First-principles data

[r²SCAN] W2N3 (space group P63/mmc): centroid of the occupied tungsten d states = -4.41 eV